At the DFT (PBEsol) level, Mn substituting for Al at the NiAl(110)/Ta-terminated WC-type TaN(0001) coincidence interface (Γ = 1/1.51 atoms/nm², 13:20 interface supercell, twisted by 16.1°, TaN lattice strained 1.5% and -0.6%) (remark: not checked against measurements; an idealized interface, with no sites tried inside the TaN) shows a solute segregation energy to the energetically preferred site from a substitutional site in bulk NiAl (negative if bound) of -0.44 eV.
At the DFT (r2SCAN) level, Mn in place of Al at the Σ = 9 (221) symmetric tilt grain boundary (tilt axis [1-10]) in CsCl-type NiAl (most open Al substitutional site, solute coverage 1/0.74 nm⁻²) (remark: not checked against measurements) shows a bulk-to-segregation-site energy difference for the solute, substitutional in bulk NiAl as reference (negative = exothermic segregation) of 0.06 eV.
According to DFT (r2SCAN), substitutional Mn on the Ni site at the NiAl(110)/Ru(0001) coincidence interface (area per solute 0.93 nm², surface cell ratio 8:15, relative rotation 30°, residual Ru strain -0.2% / -2.2%) (remark: not checked against measurements; an idealized interface, with no sites tried inside the Ru) has a solute segregation energy to the energetically preferred site from a substitutional site in bulk NiAl (negative if bound) of -0.85 eV.
At the DFT (r2SCAN) level, interfacial Mn replacing Ni in the CSL-matched NiAl(110)/AlN(000-1) interface with N-terminated wurtzite AlN (most compressed Ni site, solute density 1/0.93 nm⁻², coincidence cell 8:11, twist 12.4°, ε(AlN) = 3.7%, -2.7%) (remark: not checked against measurements; an idealized interface, with no sites tried inside the AlN) shows a bulk-to-segregation-site energy difference for the solute, substitutional in bulk NiAl as reference (negative = exothermic segregation) of -0.52 eV.